Compound  Space group  System  Functional  Remark  Result  expt.
perovskite lanthanum scandate  -  S_O (4-fold site), substitution level 1/24  HSE06  -  lattice parameter a 5.764 angstrom; b-axis lattice constant 8.315 angstrom; c lattice constant 5.695 angstrom; mean dopant-site bond length (CN = 4) 2.587 angstrom; change in average atomic volume 3.013 %  -
LaY4In5  #123  Zr_Y (site 1 of 2), substitution level 1/16  r²SCAN  -  lattice parameter a 3.755 angstrom; c lattice constant 19.19 angstrom; mean dopant-site bond length (CN = 8) 3.138 angstrom; change in average atomic volume -0.972 %  -
SrCaAu2In2  #12  -  r²SCAN  -  lattice parameter a 8.387 angstrom; b-axis lattice constant 4.842 angstrom; c lattice constant 7.596 angstrom; density 8.089 g/cm^3; average nearest-neighbor distance 2.991 angstrom; mean interatomic distance between strontium and its 14 nearest neighbouring atoms 3.579 angstrom  -
CrS2 (chromium disulfide)  #205  -  r²SCAN  -  lattice parameter a 5.766 angstrom  -
Y2IrRh  #225  Ag_Ir, substitution level 1/8  r²SCAN  -  lattice parameter a 6.855 angstrom; mean dopant-site bond length (CN = 8) 3.034 angstrom; change in average atomic volume 1.059 %  -
Pt5Ag6  Cm  -  r²SCAN  -  lattice parameter a 14.66 angstrom; b-axis lattice constant 2.795 angstrom; c lattice constant 8.704 angstrom  -
InGaAlN3  Cc  Hg substituting for In, 1 in 6  r²SCAN  -  lattice parameter a 9.877 angstrom; b-axis lattice constant 5.689 angstrom; c lattice constant 5.263 angstrom; mean dopant-site bond length (CN = 4) 2.297 angstrom; change in average atomic volume 0.714 %  -
W5Si3  C2/c  In substituting for W (6-fold site), 1 in 20  r²SCAN  -  lattice parameter a 10.84 angstrom; b-axis lattice constant 9.634 angstrom; c lattice constant 4.983 angstrom; mean dopant-site bond length (CN = 6) 2.645 angstrom; change in average atomic volume 1.188 %  -
Co2AlSi2  #164  Be_Si, 16.7% Be doping  r²SCAN  -  lattice parameter a 3.883 angstrom; c lattice constant 4.568 angstrom; mean dopant-site bond length (CN = 11) 2.518 angstrom; change in average atomic volume -0.859 %  -
BaCaGe  #62  -  r²SCAN  -  lattice parameter a 8.601 angstrom; b-axis lattice constant 5.093 angstrom; c lattice constant 9.132 angstrom; density 4.152 g/cm^3; average nearest-neighbor distance 3.199 angstrom; shortest interatomic distance d_min 3.102 angstrom  -
LaSb5O12  #166  Sc_La, substitution level 1/4  PBEsol  -  lattice parameter a 7.314 angstrom; c lattice constant 16.34 angstrom; change in average atomic volume -0.855 %  -
Hf3ZrS2Se6  Cm  -  r2SCAN+D3(BJ)  -  lattice parameter a 12.92 angstrom; b-axis lattice constant 7.458 angstrom; c lattice constant 6.147 angstrom  -
Mn (manganese)  #217  -  r²SCAN  doubtful  lattice parameter a 9.401 angstrom  a = 8.912 Å (α, A12, 293 K)
V2O5 (vanadium pentoxide)  #2  -  r²SCAN  -  lattice parameter a 3.552 angstrom; b-axis lattice constant 4.301 angstrom; c lattice constant 6.030 angstrom; density 3.431 g/cm^3; average nearest-neighbor distance 1.697 angstrom; mean interatomic distance between vanadium and its 6 nearest neighbouring atoms 1.973 angstrom  V2O5 (orthorhombic, Pmmn): density = 3.35 g/cm³ (theoretical density)
β-LiPb  Pm-3m  -  PBEsol  -  lattice parameter a 3.513 angstrom  a = 3.529 Å (CsCl (B2) type, powder, X-ray diffraction)
Zr8RhPd3  P4/mmm  -  r²SCAN  -  lattice parameter a 3.320 angstrom; c lattice constant 21.61 angstrom  -